DFT results

[r²SCAN+U] Al1 In1 Ni2 O5 (space group P1̄): volume = 10.6 A^3/atom
[r2SCAN] Cu2 Mg2 O3 (space group C2/m): mass density = 4.10 g/cc, energy above the convex hull of competing phases = 170 meV/atom, cohesive energy Ec = 4.57 eV/atom
[r2SCAN] B1 Ir1 Mn1 (space group Amm2): magnetic moment = 0.14 Bohr magnetons per atom
[r²SCAN+rVV10] Bi2 Ir1 Te6 V1 (space group P1̄) (remark: the magnetic order is undecided): magnetic moment = 0.20 Bohr magnetons per atom
[r2SCAN] Bi2 Ca1 S6 Zr1 (space group Fdd2): mass density = 4.56 g/cc, energy above the convex hull of competing phases = 32 meV/atom, cohesive energy Ec = 4.22 eV/atom
[r2SCAN] Sr3WP4 (space group P63): volume = 30.9 A^3/atom
[r²SCAN+U] Ac2 Cu1 Fe1 O6 (space group I4/m): volume = 12.3 A^3/atom
[r2SCAN] Pt2IrO6 (space group P42/mnm): formation energy = -0.70 eV/atom
[r2SCAN] Ga1 Mn2 Pd2 Zn1 (space group P4/mmm): rigidity modulus = 36 GPa, Young's modulus = 97 GPa
[r2SCAN] Ba1 Hg1 Rb1 Sb1 (space group P4/nmm): formation energy = -0.80 eV/atom
[r2SCAN] Ba1 N4 Ti2 Zn1 (space group Pc): mass density = 5.34 g/cc, energy above the convex hull of competing phases = 4 meV/atom, cohesive energy Ec = 5.29 eV/atom
[r²SCAN+U+rVV10] Co2 F12 Nb1 Zr1 (space group R3̄) (remark: the magnetic order is undecided): magnetic moment = 0.00 Bohr magnetons per atom
[r2SCAN] Fe13 O32 V8 (space group C2/m): maximum local magnetic moment = 3.78 Bohr magnetons, volume magnetization μ0M = 0.08 T, Fermi-level spin polarization magnitude = 52 %, energy advantage of parallel spin alignment over the best alternative arrangement = -198 meV per magnetic atom
[r2SCAN] Nb4 S8 Ti1 (0001) (space group R3m): surface energy per unit area = 0.76 J/m2
[r2SCAN] Al3 Fe3 H18 Na2 (space group C2): formation energy = -0.13 eV/atom
[r2SCAN] Fe8 Nb2 Sc3 Zn2 (100) (space group I4̄): surface energy per unit area = 2.10 J/m2